Crystal  Space group  Functional  Result
CsGaSe3  P21/c  r²SCAN+rVV10  me* (2° from [100]) 0.97 m_e; b-axis electron effective mass 1.0 m_e; me* (2° from c*) 1.2 m_e
WPd9Cu2  P4/mmm  r2SCAN  interband ε2 at 0.5 eV 91; interband ε2 at 0.75 eV 80; interband ε2 at 1 eV 60; interband ε2 at 1.25 eV 47; interband ε2 at 1.5 eV 43; interband ε2 at 2 eV 27